CdI (I4/mmm) by r2SCAN+rVV10 → ρ 5.86 g/cm^3, energy relative to competing phases 130 meV atom⁻¹, cohesive energy (E$_{coh}$) 1.79 eV per atom
C1 La2 N2 O2 (C2/m, no. 12) by r2SCAN meta-GGA → ρ 5.49 g/cm^3, cohesive energy (E$_{coh}$) 6.66 eV per atom
Ge1 Tc1 Ti1 (P$\bar{6}$2m, no. 189) by BEEF-vdW → ρ 7.95 g/cm^3, N(E$_F$) 0.31 per eV per atom
CaScGe2 (P21/m) by r2SCAN meta-GGA → ρ 4.44 g/cm^3, energy relative to competing phases 56 meV atom⁻¹, cohesive energy (E$_{coh}$) 4.24 eV per atom, N(E$_F$) 0.52 per eV per atom
CaI2 (P-3m1) by rev-vdW-DF2 → ρ 4.08 g/cm^3, energy relative to competing phases -652 meV atom⁻¹ [experiment: density = 3.96 g/cm³ (288 to 298 K)]
O2 Si1 (C2/m, no. 12) by r2SCAN+rVV10 → ρ 1.90 g/cm^3, energy relative to competing phases 46 meV atom⁻¹, cohesive energy (E$_{coh}$) 6.51 eV per atom [experiment: O2 Si1 (hexagonal): density = 2650 kg/m³ (298 K); O2 Si1 (α-quartz, P3121): cohesive energy = 1857 kJ/mol (298 K, atomisation enthalpy at 25 °C)]
Hf1 I6 Na2 (R$\bar{3}$, no. 148) by r2SCAN+rVV10 → ρ 4.86 g/cm^3, energy relative to competing phases -7 meV atom⁻¹, cohesive energy (E$_{coh}$) 3.19 eV per atom
BaIr2Ga2 (P4/nmm) by DFT (PBE) → ρ 10.69 g/cm^3, energy relative to competing phases -11 meV atom⁻¹, cohesive energy (E$_{coh}$) 4.81 eV per atom, N(E$_F$) 0.51 per eV per atom